Computed values

interstitial H in amorphous In-Si oxide (In:Si = 5:1), mean over O sites bonded to 2 In + 1 Si; r2SCAN (remark: a learned potential made the glass; not checked against measurements); energy relative to the mean O site, charge state +1 0.25 eV